compound; symmetry; system; theory; remark; ΔEf [eV]
CdHgAsI; R3m; neutral iodine antisite on the mercury site, 28-atom simulation cell, with respect to the elemental phases; DFT (PBE); -; -0.24
In3Ga2As3Sb2; Cm; neutral indium antisite on the antimony site (next to 3 Ga and 1 In), 30-atom simulation cell, with respect to the elemental phases; r2SCAN meta-GGA; -; 1.65
CdHgSSe; Pmm2; neutral selenium antisite on the mercury site, 32-atom simulation cell, with respect to the elemental phases; PET-MAD-S 1.6 (machine-learned potential); -; 1.95
B4AlNSb4; Cm; neutral interstitial lithium atom, 30-atom simulation cell, with respect to the elemental phases; DFT-LDA; doubtful: it includes the strain energy of another functional's geometry; -0.04
vacancy-ordered double perovskite Cs2PtBr6; Fm-3m; neutral Br vacancy, 36-atom cell, from the pure elements; SevenNet-l3i5 (machine-learned potential); -; 1.00
Lu3ScS4; Pm-3m; neutral missing sulfur atom (next to 6 Lu), 32-atom simulation cell, with respect to the elemental phases; r2SCAN meta-GGA; doubtful; 4.15
Sn4As3; R-3m; neutral missing arsenic atom (site 1 of 2), Sn-rich limit, 28-atom supercell; DFT (PBEsol); -; 0.88
In5AlN6; P3m1; neutral missing indium atom (site 1 of 5), 36-atom simulation cell, with respect to the elemental phases; r2SCAN+D3(BJ); -; 6.79